Simulation summary

With M06-SX, we obtain for PbBiVO5 in P-1 a calculated Eg of 4.49 eV.

Calculations on Ag2TlInI4 in #10 with PBEsol yield a calculated Eg of 1.32 eV.

As measured, unstrained W (β, Pm-3n) has a band gap of 0 eV (a metal, no gap). With HSE06, we obtain for A15 W ((001) biaxial strain, ε = +1.5%) a calculated Eg of 0.00 eV.

Calculations on Y2InCu3O6 in C2/m with HSE06 yield a calculated Eg of 3.23 eV.

With HSE06, we obtain for CdHgSeTe in #6 (uniaxial strain ∥ [001]: -1.6%) a calculated Eg of 0.47 eV.

When Nb2O5 (phase not stated) is measured, the band gap is 3.4 eV (n-type). Calculations on R-Nb2O5 with GW (G₀W₀@r2SCAN) yield a calculated Eg of 3.80 eV.

Calculations on Ca2MgS3 in Cc with PBEsol yield a calculated Eg of 3.43 eV.

With LDA, we obtain for Cu2SnTe3 in Imm2 (+1.6% biaxial strain in the (001) plane) a calculated Eg of 0.00 eV.

With rSCAN, we obtain for NbAu2 in P6/mmm (at 12 GPa) a calculated Eg of 0.00 eV.

Calculations on InAl2As2P in #6 with r2SCAN0 yield a calculated Eg of 3.08 eV.

In the lab, unstrained InSe (γ, R3m) shows a band gap of 1.25 eV (single crystal, 298 K, PL peak energy, exfoliated multilayer flake about 20 nm thick, photoluminescence). With TASK, we obtain for 3R-InSe (uniaxial strain ∥ [1-100]: -1%) a calculated Eg of 1.66 eV.

With SCAN+rVV10, we obtain for Ni5SiAs in #123 a calculated Eg of 0.00 eV.